Simulation summary

Q: What does PBE+D3(BJ) give for a 2D sheet of SnGeBi4Se8 (space group Cm) (layer number N = 1)?
A: The cleavage energy is 0.44 J m⁻².

Q: What does DFT-LDA give for a neutral vacancy on the B sublattice (V_B) in CrB-type nickel monoboride (supercell of 24 atoms)?
A: The average DOS within approximately ±0.4 eV of the Fermi level is 0.348 states/eV per atom.

Q: What does PBE+rVV10L give for the (010) surface of GeSi2 (space group Imm2) (H-capped slab of thickness 5.9 Å)?
A: The E_vac − E_CBM is 3.39 eV.

Task: estimate the DFT-LDA result for a 2D sheet of NbMo2S6 (space group Cm) (number of layers: 2).
Answer: work function Φ 6.28 eV